DFT results

According to HSEsol, L12 TiPd3 (space group Pm-3m) has a DOS near E_F (about ±0.2 eV) of 0.241 states/eV per atom and an average electron speed at the Fermi level of 4.490 10⁵ m/s.